Computed values

| Compound | Space group | System | Functional | Remark | Result |
|---|---|---|---|---|---|
| reidite (O4SiZr) | - | neutral Zr vacancy (V_Zr), cell size N_atoms = 24 | r2SCAN | doubtful | largest spin moment on one atom 0.860 μB |
| K2PtC2 | P-3m1 | (11-20) surface, 10.2 Å film | vdW-DF-C09 | doubtful: it includes the strain energy of another functional's geometry | surface energy 0.5 J/m2 |
| 3R-MoS2 | R3m | nanosheet, 2L | LAK | - | hole mass (harmonic mean over directions) 1.024 m_e |
| rhombohedral AsSbSeTe2 | R3m | nanosheet, 3L | PW91 | doubtful | electron affinity 4.1 eV |
| rhombohedral AsGaInP | R3m | (11-20) slab, 6.2-Å-thick slab | revPBE+D3(BJ) | doubtful: it includes the strain energy of another functional's geometry | surface energy 0.9 J/m2 |
| rhombohedral Al2In3N5 | R3m | Sn replacing In (Sn_In) (site 2 of 3), substituted fraction x = 1/12 | r²SCAN+rVV10 | doubtful | substitution energy 0.9 eV |
| wurtzite LiBr | P63mc | neutral Br vacancy, 36-atom cell, Li-rich | PET-OMat-S (machine-learned potential) | - | formation energy 0.5 eV |
| hexagonal N2TiZr | P-6m2 | (11-20) slab, 6.1-Å-thick slab | PBE | - | work function 3.4 eV |